Compound & Symmetry & Theory & Result \\
\hline
ordered CdSnAs$_{0.5}$P$_{1.5}$ & C2 & PET-OMat-S (machine-learned potential) & Voigt–Reuss–Hill shear modulus 28.18 GPa; Young's modulus (Voigt–Reuss–Hill average) 71.65 GPa; highest Γ-point phonon frequency of the simulation cell 319.1 1/cm; enthalpy of mixing ΔH$_{mix}$ from the I-42d end members CdSnAs$_{2}$ and CdSnP$_{2}$ 2.483 meV atom⁻¹; Poisson's ratio from the Hill-averaged bulk and shear moduli 0.271; aggregate compressional wave velocity V$_{P}$ 4.306 km/s \\
Sn3Si & P-4m2 & PBEsol & Voigt–Reuss–Hill shear modulus 27.03 GPa; Young's modulus (Voigt–Reuss–Hill average) 68.67 GPa; mixing energy relative to Si and Sn in the Fd-3m structure 103.0 meV atom⁻¹ \\
WMoGeSi3 & Amm2 & PBEsol & Voigt–Reuss–Hill shear modulus 184.1 GPa; Young's modulus (Voigt–Reuss–Hill average) 430.0 GPa \\
lanthanum lutetium oxide (LaLuO$_{3}$) & Imma & SevenNet-0 (machine-learned potential) & Voigt–Reuss–Hill shear modulus 62.26 GPa; Young's modulus (Voigt–Reuss–Hill average) 161.7 GPa; highest Γ-point phonon frequency of the simulation cell 633.6 1/cm; Poisson's ratio from the Hill-averaged bulk and shear moduli 0.299; aggregate compressional wave velocity V$_{P}$ 5.180 km/s; speed of sound (shear waves, polycrystal) 2.774 km/s \\